crystal, symmetry, system, functional, remark, static dielectric constant
Ba2HgO2Br2, C2/m, +2.4% uniaxial strain along [001], GGA-PBEsol, -, 11.0
HfZr2TiO8, P-42m, "+1% biaxial strain in the (100) plane, other dimensions held", GGA-PBEsol, -, 32.2
Y2TeSeF2, C2/m, -, GGA-PBEsol, doubtful, 20.5
Mg2SnGeN4, Pmn21, -1.5% uniaxial strain along [100], r²SCAN, -, 9.1